{"compound": "interstitial O2 in a-InGaZnO4 (cooling rate 270 K/ps)", "system": "site next to a void, relaxing at q = 0 to triplet O2 with no O–metal bonds", "method": "DD-PBE0", "remark": "a learned potential made the glass; not checked against measurements, and a related check on crystals missed; one site in one model; includes a lasting rearrangement of the glass", "transition level below conduction band (0/-2) [eV]": 0.91, "transition level below conduction band (0/-1) [eV]": 1.02, "transition level below conduction band (-1/-2) [eV]": 0.79}
{"compound": "F on O's site in amorphous Ga-Zn oxide (Ga:Zn = 1:5)", "system": "at an O site originally bonded to Ga at 1.84 Å, Zn at 1.96 Å, Zn at 2.06 Å, Zn at 2.15 Å", "method": "r²SCAN", "remark": "a learned potential made the glass; not checked against measurements; one site in one model; the ion has left its site, so it's more like an interstitial near a neutral vacancy", "transition level below conduction band (+1/-1) [eV]": -0.38}
{"compound": "N occupying the oxygen site in amorphous 3:2:1 In-Ga-Zn oxide", "system": "on O site, pre-defect bond distances to Ga/In/In = 1.84/2.08/2.11 Å", "method": "r²SCAN", "remark": "a learned potential made the glass; not checked against measurements, and a related check on crystals missed; a single hole may be bound too weakly; one site in one model", "transition level below conduction band (+1/0) [eV]": 0.49, "transition level below conduction band (0/-1) [eV]": -0.03, "transition level above valence band (+1/0) [eV]": 0.88, "transition level above valence band (0/-1) [eV]": 1.40}
{"compound": "O interstitial in amorphous In-Ga-Zn-O (In:Ga:Zn = 10:1:1)", "system": "site that forms a peroxide in charge state 0, with one O bonded to In at 2.12 Å and Ga at 2.15 Å and the other to In at 2.17 and 2.18 Å", "method": "HISS", "remark": "a learned potential made the glass; not checked against measurements, and a related check on crystals missed; a single hole may be bound too weakly; one site in one model; a lower form of another sort isn't counted", "transition level below conduction band (0/-1) [eV]": 0.80, "transition level below conduction band (-1/-2) [eV]": 1.34, "transition level above valence band (0/-1) [eV]": 2.11, "transition level above valence band (-1/-2) [eV]": 1.57}
{"compound": "self-trapped holes (a peroxide at charge +2) in amorphous In-Ga-Zn oxide (In:Ga:Zn = 2:1:2)", "system": "on atoms within a few Å of an O site at the top of the valence band, originally bonded to In at 2.06 Å, In at 2.08 Å, Zn at 2.09 Å, Zn at 2.20 Å", "method": "HISS", "remark": "a learned potential made the glass; not checked against measurements, and a related check on crystals missed; one site in one model", "transition level below conduction band (+2/0) [eV]": 2.13, "transition level above valence band (+2/0) [eV]": 1.04}
{"compound": "H interstitial in amorphous In-Ga-Zn-O (In:Ga:Zn = 1:1:2)", "system": "structure 4, 162 atoms per cell", "method": "HSE06", "remark": "a learned potential made the glass; not checked against measurements; the RPA puts such levels lower in energy", "transition level below conduction band (+1/-1, between each charge's most stable site, counting only the hydride at -1) [eV]": -0.90, "transition level below conduction band (+1/-1, between each charge's most stable site) [eV]": -0.45}
{"compound": "chlorine incorporated in place of oxygen in an amorphous In-Ga-O network (In-to-Ga ratio of 1 to 2)", "system": "3-fold O site, pre-defect distances 1.94/1.97 Å to Ga and 2.19 Å to In", "method": "HSE06", "remark": "a learned potential made the glass; not checked against measurements; one site in one model; includes a lasting rearrangement of the glass", "transition level below conduction band (+1/-1) [eV]": -0.76}
{"compound": "N occupying the oxygen site in amorphous 1:1:4 In-Ga-Zn oxide", "system": "on O site, pre-defect bond distances to Ga/Zn/Zn = 1.82/1.89/1.92 Å", "method": "DD-PBE0", "remark": "a learned potential made the glass; not checked against measurements, and a related check on crystals missed; one site in one model", "transition level below conduction band (+1/-1) [eV]": 1.20, "transition level above valence band (+1/-1) [eV]": 2.12}
{"compound": "single-layer h-BN (no substrate) with Si_B next to V_N", "method": "rev-vdW-DF2", "remark": "the conduction band edge is a weakly bound state; such values missed their lab check", "transition level below conduction band (+2/+1) [eV]": 6.03, "transition level below conduction band (+1/0) [eV]": 4.04, "transition level below conduction band (0/-1) [eV]": 0.36}
{"compound": "F on O's site in amorphous Ga-Zn oxide (Ga:Zn = 2:1)", "system": "at an O site originally bonded to Ga at 1.85 Å, Ga at 1.90 Å, Ga at 1.90 Å", "method": "r²SCAN", "remark": "a learned potential made the glass; not checked against measurements; one site in one model", "transition level below conduction band (+1/-1) [eV]": -0.31}
{"compound": "peroxo species hosting self-trapped holes (charge state +2) in amorphous In-Ga-Zn-O (cation composition 1:4:1)", "system": "averaged over sites at the valence band maximum", "method": "HSE06", "remark": "a learned potential made the glass; not checked against measurements, and a related check on crystals missed", "transition level below conduction band (+2/0) [eV]": 2.05, "transition level above valence band (+2/0) [eV]": 0.89}
{"compound": "interstitial O in amorphous In-Zn oxide (In:Zn = 1:1)", "system": "at a site where it rests at charge 0 as a peroxide ion, with O bonded to In at 2.16 Å, In at 2.16 Å, and O bonded to Zn at 2.01 Å, In at 2.23 Å", "method": "HISS", "remark": "a learned potential made the glass; not checked against measurements, and a related check on crystals missed; a single hole may be bound too weakly; one site in one model", "transition level below conduction band (0/-1) [eV]": -0.02, "transition level below conduction band (-1/-2) [eV]": 1.70, "transition level above valence band (0/-1) [eV]": 2.99, "transition level above valence band (-1/-2) [eV]": 1.27}
{"compound": "N on O's site in amorphous Ga2O3", "system": "at an O site originally bonded to Ga at 1.82 Å, Ga at 1.84 Å, Ga at 1.89 Å", "method": "HSE06 (relaxed in HSE06)", "remark": "a learned potential made the glass; not checked against measurements, and a related check on crystals missed; one site in one model", "transition level below conduction band (+1/0) [eV]": 0.98, "transition level below conduction band (0/-1) [eV]": 1.48, "transition level above valence band (+1/-1) [eV]": 2.23, "transition level above valence band (+1/0) [eV]": 2.48, "transition level above valence band (0/-1) [eV]": 1.97}
{"compound": "fluorine incorporated in place of oxygen in an amorphous In-Ga-O network (In-to-Ga ratio of 2 to 1)", "system": "on O site, pre-defect bond distances to Ga/In/In = 1.81/2.14/2.28 Å", "method": "HSE06 (relaxed in HSE06)", "remark": "a learned potential made the glass; not checked against measurements; one site in one model", "transition level below conduction band (+1/-1) [eV]": -1.53}
{"compound": "O interstitial in amorphous In-Ga-Zn-O (In:Ga:Zn = 2:1:1)", "system": "at a site where it rests at charge 0 as a peroxide ion, with O bonded to In at 2.25 Å, In at 2.38 Å, In at 2.43 Å, and O bonded to In at 2.27 Å, Ga at 2.34 Å, In at 2.47 Å", "method": "DD-PBE0", "remark": "a learned potential made the glass; not checked against measurements, and a related check on crystals missed; one site in one model; includes a lasting rearrangement of the glass", "transition level below conduction band (0/-2) [eV]": 1.14, "transition level above valence band (0/-2) [eV]": 2.06}
{"compound": "one H atom captured in an O vacancy in a-InGaZnO_x (In:Ga:Zn = 1:3:6)", "system": "8 sites averaged, local shell Ga1Zn3", "method": "HSE06", "remark": "a learned potential made the glass; not checked against measurements; the RPA puts such levels lower in energy; some of its traps are shallow in r2SCAN, and may ionise in a larger cell", "transition level below conduction band (+1/-1) [eV]": -0.53, "transition level below conduction band (+1/-1, after any downhill hop at each charge) [eV]": -0.56}
{"compound": "an interstitial O2 molecule in amorphous In-Ga-Zn oxide (In:Ga:Zn = 4:1:1)", "system": "at a site beside a void where it rests at charge 0 as a triplet O2 molecule, with O bonded to Zn at 2.33 Å, and O bonded to no metal", "method": "r²SCAN", "remark": "a learned potential made the glass; not checked against measurements, and a related check on crystals missed; one site in one model", "transition level below conduction band (0/-2) [eV]": 0.19, "transition level below conduction band (0/-1) [eV]": 0.13, "transition level below conduction band (-1/-2) [eV]": 0.26}
{"compound": "O_i in a-In-Zn-O (In:Zn = 2:1)", "system": "site forming a peroxide in charge state 0, one O bonded to Zn (2.08 Å) and two In (2.18 and 2.44 Å), the other to two In (2.26 and 2.27 Å)", "method": "DD-PBE0", "remark": "a learned potential made the glass; not checked against measurements, and a related check on crystals missed; one site in one model; includes a lasting rearrangement of the glass", "transition level below conduction band (0/-2) [eV]": 1.08, "transition level above valence band (0/-2) [eV]": 1.51}
{"compound": "H interstitial in amorphous In-Ga-Zn-O (In:Ga:Zn = 1:2:1)", "system": "structure 1, 171 atoms per cell", "method": "HSE06 (relaxed in HSE06)", "remark": "a learned potential made the glass; not checked against measurements; the RPA puts such levels lower in energy", "transition level below conduction band (+1/-1, between each charge's most stable site, counting only the hydride at -1) [eV]": -0.60, "transition level below conduction band (+1/-1, between each charge's most stable site) [eV]": -0.51}
{"compound": "N on O's site in amorphous Ga-Zn oxide (Ga:Zn = 1:2)", "system": "at an O site originally bonded to Ga at 1.89 Å, Zn at 1.96 Å, Zn at 2.01 Å, Zn at 2.02 Å", "method": "HSE06", "remark": "a learned potential made the glass; not checked against measurements, and a related check on crystals missed; a single hole may be bound too weakly; one site in one model", "transition level below conduction band (+1/0) [eV]": 0.74, "transition level below conduction band (0/-1) [eV]": 0.95, "transition level above valence band (+1/0) [eV]": 2.06, "transition level above valence band (0/-1) [eV]": 1.84}
{"compound": "interstitial O in amorphous In-Ga oxide (In:Ga = 1:1)", "system": "at a site where it rests at charge 0 as a peroxide ion, with O bonded to Ga at 1.95 Å, and O bonded to Ga at 1.92 Å, Ga at 1.96 Å", "method": "HSE06 (relaxed in HSE06)", "remark": "a learned potential made the glass; not checked against measurements, and a related check on crystals missed; the RPA puts such levels lower in energy; one site in one model", "transition level below conduction band (0/-2) [eV]": 0.97}
{"compound": "N occupying the oxygen site in amorphous 1:3:2 In-Ga-Zn oxide", "system": "original O-site coordination: 1 Ga + 3 Zn at 1.82, 1.99, 2.00 and 2.02 Å, respectively", "method": "r²SCAN", "remark": "a learned potential made the glass; not checked against measurements, and a related check on crystals missed; a single hole may be bound too weakly; one site in one model", "transition level below conduction band (+1/0) [eV]": 1.13, "transition level below conduction band (0/-1) [eV]": 0.88, "transition level above valence band (+1/0) [eV]": 0.50, "transition level above valence band (0/-1) [eV]": 0.74}
{"compound": "two H trapped at one O vacancy in amorphous In–Zn–O with an In:Zn cation ratio of 5:1", "system": "average over sites", "method": "DD-PBE0", "remark": "a learned potential made the glass; not checked against measurements", "transition level below conduction band (+2/0) [eV]": -0.93, "transition level below conduction band (+2/0, after any downhill hop at each charge) [eV]": -0.81}
{"compound": "an interstitial O2 molecule in amorphous In-Ga oxide (In:Ga = 1:5)", "system": "at a site beside a void where it rests at charge 0 as a triplet O2 molecule, with O bonded to no metal, and O bonded to no metal", "method": "r²SCAN", "remark": "a learned potential made the glass; not checked against measurements, and a related check on crystals missed; one site in one model", "transition level below conduction band (0/-2) [eV]": 0.50, "transition level below conduction band (0/-1) [eV]": 0.61, "transition level below conduction band (-1/-2) [eV]": 0.40}
{"compound": "peroxo species hosting self-trapped holes (charge state +2) in amorphous In-Ga-Zn-O (cation composition 4:2:3)", "system": "within a few Å of an O site at E_V, initially d(O–Zn) = 1.90 Å and d(O–In) = 2.04, 2.17 Å", "method": "r²SCAN", "remark": "a learned potential made the glass; not checked against measurements, and a related check on crystals missed; a single hole may be bound too weakly; one site in one model", "transition level below conduction band (+2/+1) [eV]": 0.79, "transition level above valence band (+2/+1) [eV]": 0.24}
{"compound": "F occupying the oxygen site in amorphous 2:1:3 In-Ga-Zn oxide", "system": "host O site with Ga/Zn/Zn/In neighbours originally at 1.86/1.99/2.07/2.24 Å", "method": "HSE06", "remark": "a learned potential made the glass; not checked against measurements; one site in one model", "transition level below conduction band (+1/-1) [eV]": -0.61}
{"compound": "N occupying the oxygen site in amorphous 3:1:2 In-Ga-Zn oxide", "system": "average over sites", "method": "HISS", "remark": "a learned potential made the glass; not checked against measurements, and a related check on crystals missed; a single hole may be bound too weakly", "transition level below conduction band (+1/0) [eV]": 1.03, "transition level below conduction band (0/-1) [eV]": 0.87, "transition level above valence band (+1/0) [eV]": 2.04, "transition level above valence band (0/-1) [eV]": 2.21}
{"compound": "N occupying the oxygen site in amorphous 3:1:1 In-Ga-Zn oxide", "system": "original O-site coordination: 1 Zn + 3 In at 2.07, 2.12, 2.16 and 2.22 Å, respectively", "method": "HISS", "remark": "a learned potential made the glass; not checked against measurements, and a related check on crystals missed; one site in one model", "transition level below conduction band (+1/-1) [eV]": 1.28, "transition level above valence band (+1/-1) [eV]": 1.95}
{"compound": "O interstitial in amorphous In-Ga-Zn-O (In:Ga:Zn = 2:3:1)", "system": "where at net charge 0 the defect is a peroxide dumbbell, its two O ends bound to Ga at 1.93/1.96 Å and 2.00/2.07 Å respectively", "method": "DD-PBE0", "remark": "a learned potential made the glass; not checked against measurements, and a related check on crystals missed; one site in one model; includes a lasting rearrangement of the glass", "transition level below conduction band (0/-2) [eV]": 1.29, "transition level above valence band (0/-2) [eV]": 2.39}
{"compound": "interstitial O in amorphous In-Zn oxide (In:Zn = 1:5)", "system": "at a site where it rests at charge 0 as a peroxide ion, with O bonded to In at 2.19 Å, Zn at 2.32 Å, and O bonded to Zn at 1.99 Å, Zn at 2.02 Å, In at 2.34 Å", "method": "HSE06", "remark": "a learned potential made the glass; not checked against measurements, and a related check on crystals missed; a single hole may be bound too weakly; one site in one model", "transition level below conduction band (-1/-2) [eV]": 1.08, "transition level above valence band (-1/-2) [eV]": 0.96}